DFT results

Crystal; Space group; Case; Method; Result; observed
Cd6Zn2SSe7; P3m1; neutral Zn-on-Cd antisite (site 3 of 6), 48-atom cell; HISS+SOC; "calculated largest Eg near the Fermi energy 1.850 eV; calculated E_gap (HOMO-LUMO) 1.850 eV"; -
TiNi5Cu2 (100); I4/mmm; film thickness 5.4 Å; v2-sregTM; E_vac − EF 4.84 eV; -
rh-In2O3; -; point defect Se_O, site fraction 1/24; HSE; "calculated largest Eg near the Fermi energy 1.790 eV; calculated E_gap (HOMO-LUMO) 1.790 eV"; undoped In2O3 (corundum (α), R-3c): optical gap = 3.7 eV
YLuGe2O7; C2; -; HSE; "calculated largest Eg near the Fermi energy 5.810 eV; calculated E_gap (HOMO-LUMO) 5.810 eV"; -